compound & symmetry & system & theory & remark & result \\
\hline
Nb₄AsP₃ & Pmm2, #25 & V_P[0] center (site 3 of 3), 32-atom cell, from the pure elements & DFT (PBEsol) & - & formation energy E_f 4.49 eV \\
Na2CdCl4 & Pbam & neutral Na vacancy, 28-atom cell & DFT (PBEsol) & doubtful: the moment doesn't fit the electron count, so bands are partly filled on this k-mesh & total magnetization of the cell 0.789 Bohr magnetons; maximum atom-resolved spin moment 0.056 Bohr magnetons \\
SnPb2S3 & I4/mmm & (110) surface, 6.0 Å film & HSE06@PBE & - & computed band gap 1.99 eV \\
Y2Ga2AlInN6 & P1 & - & r²SCAN+D3(BJ)-ATM & - & effective mass of electrons 0.37 m_e \\
MgZnO₂ (magnesium zinc oxide) & P3m1, #156 & Al_Zn center (site 3 of 4), 1 in 12 & DFT (r2SCAN) & - & unit cell dimension a 3.259 Å; c 20.55 Å; mean dopant-site bond length (CN = 4) 1.793 Å; volume change per atom 0.055 % \\
GaAlAs₂ (gallium aluminum arsenide) & Pmn2₁, #31 & (100)-oriented surface, 8.1 Å film & DFT (r2SCAN) & - & computed Eg (direct) 2.064 eV \\
FeCu3 & P4/mmm & (110) surface, 5.4 Å film & DFT (PBE) & - & WF 4.45 eV \\
MgZn₄O₅ (magnesium zinc oxide) & I-4m2, #119 & - & DFT (PBEsol) & - & unit cell dimension a 3.235 Å; c 22.64 Å \\
Mo-Pb compound MoPb₂ & P6₄22, #181 & - & r²SCAN+rVV10 & doubtful: it includes the strain energy of another functional's geometry & ΔEf 0.67 eV/atom \\
In₃P₂Sb(11-20) & P3m1, #156 & 6.5 Å film & hybrid DFT (HSE06) & - & ionization potential (IP) 5.38 eV \\
MgTa₂O₆ (magnesium ditantalate) & P4₂/mnm, #136 & (001)-oriented surface, 13.9 Å film & HSE06@PBE & - & electron affinity (EA) 4.07 eV \\
GeCSi₁₀ & Cm, #8 & - & PET-OMat-S (machine-learned potential) & - & atomic volume 18.8 Å^3/atom \\